{"formula": "HfTiZnIn", "sg": "#99", "xc": "r2SCAN meta-GGA", "average spin moment per Ti atom including induced moments [μ_B]": 1.22}